We ran DFT-HSE06 on the strontium hafnium zirconium oxide Sr2HfZrO6 (I4/m, no. 87) (remark: doubtful: it includes the strain energy of another functional's geometry) and found that its enthalpy of mixing ΔH_mix from the I4/mcm end members SrZrO3 and SrHfO3 is -0.013 meV atom⁻¹.